Formula & Symmetry & System & Theory & Remark & Result \\
\hline
the reaction 3 HfCl4(g) + 9/2 N2H4(g) → Hf3N4(s) + 3/2 N2(g) + 12 HCl(g) + 2 NH3(g) & - & - & RPBE//rev-vdW-DF2 & this method missed its lab check, putting depositions too far uphill & electronic energy of reaction 4.09 eV; free energy change of the reaction at 200 °C, 1 bar of each gas -1.94 eV; free energy change of the reaction at 300 °C, 1 bar of each gas -2.89 eV; free energy change of the reaction at 400 °C, 1 bar of each gas -3.86 eV \\
gas-phase abstraction Ru(acac)3 + CH3 → Ru(CH3C(O)CHC(CH2)O)(acac)2 + CH4 & - & acac: acetylacetonate & transition-state theory with Eckart tunneling on ωB97M-V//ωB97X-D3(BJ) & not checked against measurements & log10 of the reaction efficiency k/k$_{coll}$ at 100 °C in the high-pressure limit -9.0; log10 of the reaction efficiency k/k$_{coll}$ at 200 °C in the high-pressure limit -8.2; log10 of the reaction efficiency k/k$_{coll}$ at 300 °C in the high-pressure limit -7.6; log10 of the reaction efficiency k/k$_{coll}$ at 400 °C in the high-pressure limit -7.2 \\
freestanding (101)-oriented ZrO$_{2}$ thin film 8 cation layers thick, cut from the ferroelectric orthorhombic Pca2_1 phase & - & P$_{s}$ along c, 1 × (NH$_{2}$⁻ on the + face, H⁺ on the − face) adsorbed per cell of area 37 Å² & HSE06 on r2SCAN+rVV10 geometries & not checked against measurements; the bare film is only metastable & adsorption energy ΔE$_{ads}$ of NH$_{3}$ on the bare slab, normalized per pair of surface charges added (negative if stabilizing) -2.202 eV \\
amorphous mixed oxide of indium, gallium and zinc in the atomic proportions 1:2:1 & - & O atom (bonded to 1 In, 1 Ga and 1 Zn; 3.05 Å from the defect) at an O vacancy holding one H (charge +1; as H on metal; the missing O was bonded to 2 In and 1 Ga; nearest metals Ga at 1.9 Å, In at 2.3 Å, In at 2.3 Å, Zn at 3.0 Å and In at 3.7 Å) & r²SCAN & not checked against measurements; a learned potential made the glass; without the cell's charged background, about 0.2 eV higher per unit of positive charge; with the core hole its sign may differ & initial-state contribution to the O 1s binding energy shift from the average over O atoms in the defect-free film -0.17 eV; ΔE$_{B}$(O 1s, initial state) with respect to the same site in the defect-free cell 0.17 eV \\
hafnon (HfSiO$_{4}$) & - & pair made of a silicon-on-hafnium antisite defect and a substitutional phosphorus impurity at the silicon site, charge 0, spin 1/2, about C1 symmetry, nucleus: O with 1 Si at 1.59 Å and 1 Hf at 2.09 Å, 2.69 Å from the atom with the most spin & r2SCAN on HSE06 geometries & - & ¹⁷O quadrupole coupling constant -2.49 MHz; spin-up minus spin-down electron count in the atom's Voronoi cell 0.049 electrons \\
amorphous mixed oxide of indium, gallium and zinc in the atomic proportions 3:1:2 & - & Ga atom (bonded to 4 O; 2.53 Å from the defect) at an O vacancy with one H 4.4 Å away (charge -1; as H on metal; the missing O was bonded to 3 In; the metals nearest to the vacant site are In at 1.5 Å, In at 2.2 Å, Ga at 2.5 Å, In at 2.7 Å and In at 3.5 Å) & LAK on r2SCAN geometries & such values missed their lab check; a learned potential made the glass; it may ionize in a larger cell; metals trap two of the electrons, and in HSE06 such forms are almost never as stable as charge +1; includes a lasting rearrangement of the glass & gallium-71 quadrupolar coupling C_Q 28.2 MHz \\
α-cristobalite SiO2(101) with 4.9 single silanols per nm² & - & reaction O-Si(NMe2)3* + H2O → O-Si(NMe2)2(OH)* + HNMe2 (co-reactant's ligand exchange; following O-H* + Si(NMe2)4 → O-Si(NMe2)3* + HNMe2; the grafted Si is bonded to one O of the surface), 1.63 nm² cell & HSE06-D3(BJ)//r2SCAN+rVV10 with a CCSD(T) cluster correction & not checked against measurements & reactant adsorption energy (negative if bound) -0.67 eV; ΔE$_{rxn}$ (separated reactants → separated products) -0.40 eV; net energy change for adsorption plus surface reaction, starting from separated reactants and excluding product desorption -0.81 eV; gaseous product desorption energy 0.41 eV \\
diamond cubic Si & Fd-3m & Ni on Si's site & r²SCAN & - & nearest-neighbor Ni-Si distance (charge state +1) 2.27 Å; off-centre displacement of the Ni atom at charge +1 0.03 Å \\
gaseous Ge(CF3) & - & name: (trifluoromethyl)germanium & binary-encounter-Bethe (BEB) theory on G0W0 levels//ωB97X-D3(BJ) & not checked against measurements & total ionization cross section at an incident electron energy of 70 eV 8.35 Å²; total ionization cross section at an incident electron energy of 100 eV 8.49 Å²; total ionization cross section at an incident electron energy of 200 eV 7.27 Å²; total ionization cross section at an incident electron energy of 500 eV 4.59 Å²; total ionization cross section at an incident electron energy of 1000 eV 2.87 Å² \\
an extra Li atom in amorphous Ni50Ta50 & - & relaxed from the largest voids, mean over sites & RPBE on r2SCAN geometries & the same calculation in r2SCAN missed its lab check; a learned potential made the glass; single hops understate the barrier to diffusion & activation energy of the lowest-barrier elementary jump 1.11 eV \\
β-H elimination from adsorbed CpRu(CO)2(C2H5) to CpRu(CO)2(C2H4)* + H* on Ru(10$\bar{1}$5) precovered with 4.1 C$_{2}$H$_{5}$/nm² & - & periodic surface cell of 1.69 square nanometres & rev-vdW-DF2 & this method missed its lab check on clean surfaces' barriers; it binds differently on the clean surface & difference in gas-referenced transition-state energy between the covered and clean surfaces (covered − clean) 1.37 eV \\
ligand redistribution MoF$_{6}$(g) + GeH$_{4}$(g) → MoHF$_{5}$(g) + GeH$_{3}$F(g) & - & - & ωB97X-D3(BJ) & - & new Mo–H bond length in the first product 1.65 Å; BO_Mayer(Mo–H) of the new bond in product 1 0.92; Hirshfeld partial charge on the Mo atom of the first product 1.06 e; Ge-F distance (new bond, second product) 1.75 Å; BO_Mayer(Ge–F) of the new bond in product 2 0.92; Hirshfeld charge on Ge in the second product 0.41 e \\